Calculations on Ta_Pd⁰ (site 4 of 4) in Y2TaPd9 (P4/mmm) (24 atoms per supercell) with GGA-PBEsol yield a density of electronic states g(E) within roughly 0.4 eV on either side of the Fermi level of 0.445 states/eV per atom.
Calculations on La3GaO (Pm-3m) with r²SCAN yield a density of electronic states g(E) within roughly 0.4 eV on either side of the Fermi level of 0.650 states/eV per atom.
Calculations on H_i⁰ in Pu2O3 (P-3m1) (30 atoms per supercell) with PBEsol+U (remark: doubtful) yield a density of electronic states g(E) within roughly 0.4 eV on either side of the Fermi level of 0.435 states/eV per atom and a spin polarization near the Fermi level of 100 %.
With r²SCAN+SOC, we obtain for W_V (13-fold site) in V3Pd2 (I4/mmm) (on 1 of 15 sublattice sites) a density of electronic states g(E) within roughly 0.4 eV on either side of the Fermi level of 0.841 states/eV per atom.
With HSE, we obtain for a neutral Cu vacancy in Ba2Sr2Cu (P4/mmm) (30-atom cell) a density of electronic states g(E) within roughly 0.4 eV on either side of the Fermi level of 0.965 states/eV per atom.
Calculations on LaIn6 (P4/nbm) with r²SCAN (remark: doubtful) yield a density of electronic states g(E) within roughly 0.4 eV on either side of the Fermi level of 0.250 states/eV per atom.
Calculations on YMnC2 (P63/mmc) with HSE yield a density of electronic states g(E) within roughly 0.4 eV on either side of the Fermi level of 0.212 states/eV per atom, a spin polarization near the Fermi level of -19.59 % and a largest local magnetic moment (spin contribution) of 3.492 μ_B.
Calculations on a neutral Y vacancy (site 2 of 3) in Mg4Y5Ag (P4/mmm) (40-atom cell) with r²SCAN yield a density of electronic states g(E) within roughly 0.4 eV on either side of the Fermi level of 0.945 states/eV per atom.
With GGA-PBEsol, we obtain for Y substituting for Pd in δ-Pd2Al3 (P-3m1) (1 in 18) a density of electronic states g(E) within roughly 0.4 eV on either side of the Fermi level of 0.262 states/eV per atom.
Calculations on Li substituting for Cu (next to 2 Al, 6 Cu, 2 Nb and 2 Ta) in TaNbCu3Al3 (P4mm) (1 in 12) with LDA yield a density of electronic states g(E) within roughly 0.4 eV on either side of the Fermi level of 0.574 states/eV per atom.
With r²SCAN, we obtain for V_Au⁰ in BaAu3Si (R3) (35 atoms per supercell) a density of electronic states g(E) within roughly 0.4 eV on either side of the Fermi level of 0.312 states/eV per atom.
Calculations on Y3Si4 (Cmcm) with r²SCAN yield a density of electronic states g(E) within roughly 0.4 eV on either side of the Fermi level of 0.333 states/eV per atom, a shear modulus (VRH average) of 58.69 GPa, an E_VRH of 141.1 GPa and a Poisson's ratio (Voigt–Reuss–Hill average) of 0.202.